First-principles data

| Compound | System | Theory | Remark | Minimum He projectile energy E$_{min}$ for the threshold recoil [eV] | Minimum Ne projectile energy E$_{min}$ for the threshold recoil [eV] | Minimum Ar projectile energy E$_{min}$ for the threshold recoil [eV] | Minimum Kr projectile energy E$_{min}$ for the threshold recoil [eV] | Minimum Xe projectile energy E$_{min}$ for the threshold recoil [eV] | Electron energy E$_e$ required to produce the threshold recoil in a head-on elastic collision [keV] |
|---|---|---|---|---|---|---|---|---|---|
| pristine Si(100) in the p(2×2) buckled-dimer reconstruction after an uptake of 16.9 F atoms nm⁻² | recoil ejection of F from the surface, outward normal impulse on an outermost fluorine atom bound to 1 surface silicon atom, 1.18 nm² simulation cell at 0 K | r²SCAN molecular dynamics | this method missed its lab check on differences between elements' cohesive energies; may be off, as the trajectory didn't conserve energy well; from the kinematics of one elastic head-on hit from behind, so not a sputtering threshold | 7.51 | 4.32 | 4.94 | 7.16 | 9.77 | 36.1 |